Calculated properties

## YSO (Cm, #8)
DFT-PBEsol results
formation energy: -2.35 eV per atom

## CuGeSiP3 (Cm, #8), Cm order with 57% unlike pairs
DFT-r2SCAN results
formation energy: -0.15 eV per atom

## Ge4SiC5 (Cm, #8)
revTPSS results
remark: doubtful: it includes the strain energy of another functional's geometry
formation energy: 0.49 eV per atom

## C5H8BrIN2OSe (P-1)
SevenNet-l3i5+D3(BJ) (machine-learned potential) results
formation energy: -0.30 eV per atom

## Sr2TiBiO6 (R-3, #148)
DFT-r2SCAN results
formation energy: -2.67 eV per atom

## ZnGaAlSe3Te (P1, #1)
SevenNet-l3i5 (machine-learned potential) results
formation energy: -0.66 eV per atom

## Mn3Pb (P4mm, #99)
rSCAN results
remark: doubtful: it includes the strain energy of another functional's geometry
formation energy: 0.14 eV per atom

## AgH2PO4 (Fdd2, #43)
DFT-HSE06 results
formation energy: -1.49 eV per atom

## Sr3Al2O6 (I4/mmm, #139)
DFT-PBEsol results
formation energy: -3.00 eV per atom
measured: Sr3Al2O6 (Pa-3): formation enthalpy = -844.79 kcal/mol (298 K)

## Sn2Pb2SeTe3 (I4/mmm, #139)
PET-OMAD-S (machine-learned potential) results
formation energy: -0.35 eV per atom

## As2Te3 (C2/m)
r²SCAN+D3(BJ) results
remark: doubtful: a label or description may not fit the structure that was computed
formation energy: 0.01 eV per atom
measured: As2Te3 (monoclinic, C2/m): formation enthalpy = -37.7 kJ/mol (298.15 K)

## Sr3Zn6Sn3PbGe2 (Fmm2, #42)
DFT-r2SCAN results
formation energy: -0.35 eV per atom

## SrScPt2Ga2 (P-3m1, #164)
DFT-r2SCAN results
formation energy: -1.06 eV per atom

## LaSrZn2Sn2 (P-3m1, #164)
DFT-HSE06 results
remark: doubtful: it includes the strain energy of another functional's geometry
formation energy: -0.66 eV per atom

## Ti5MoSi2 (P-4m2, #115)
PET-OMat-S (machine-learned potential) results
formation energy: -0.48 eV per atom

## W2Ti2STe7 (P3m1)
r²SCAN+rVV10 results
formation energy: -0.44 eV per atom

## Y3Sc2InN6 (Pmm2, #25)
MACE-MPA-0 (machine-learned potential) results
formation energy: -1.43 eV per atom

## V3Ga (P63/mmc)
DFT-PBEsol results
formation energy: -0.11 eV per atom

## Cs2In2Bi2S (I4/mmm, #139)
DFT-PBEsol results
formation energy: -0.36 eV per atom

## W16AgAu (C2/m, #12)
PET-MAD-S 1.6 (machine-learned potential) results
formation energy: 0.22 eV per atom

## Ge3S4Te2 (P-3m1)
r²SCAN+rVV10 results
formation energy: -0.15 eV per atom

## PbCoC2O6 (R-3m, #166)
DFT-r2SCAN results
formation energy: -1.38 eV per atom

## Ag3CuIn2 (Amm2, #38)
DFT-r2SCAN results
remark: doubtful: it includes the strain energy of another functional's geometry
formation energy: 0.00 eV per atom

## C12H12Cl4CuN2 (P-1, #2)
rVV10 results
formation energy: -0.26 eV per atom

## BeAg2SiTe3S (P1, #1)
DFT-PBEsol results
formation energy: -0.20 eV per atom

## Ta2Nb3Ti2 (R-3m, #166)
rVV10 results
formation energy: 0.05 eV per atom

## Hf4NbC3N2 (R-3m, #166)
OFR2 results
remark: doubtful: it includes the strain energy of another functional's geometry
formation energy: -1.46 eV per atom

## MgLiCuGeSTe3 (P1, #1)
DFT-r2SCAN results
formation energy: -0.63 eV per atom

## LaYMn4Si4 (Cmmm, #65)
mBEEF results
remark: doubtful: it includes the strain energy of another functional's geometry
formation energy: -0.49 eV per atom

## GaSc3N3As (P3m1, #156)
DFT-PBEsol results
formation energy: -1.07 eV per atom

## Ni2Co3Pd2 (C2/m)
DFT-r2SCAN results
remark: doubtful: it includes the strain energy of another functional's geometry
formation energy: 0.04 eV per atom

## AgAlSTe (I212121)
DFT (LDA) results
remark: doubtful: it includes the strain energy of another functional's geometry
formation energy: -0.52 eV per atom